Pd3In (space group Pm-3m), -1.6% uniaxial strain along [110]
functional: WC
density of states within about 0.2 eV of the Fermi level: 0.796 states/eV per atom
mean Fermi velocity: 3.588 10⁵ m/s
energy relative to the unstrained cell: 1.561 meV/atom
uniaxial stress, positive in tension: -2.095 GPa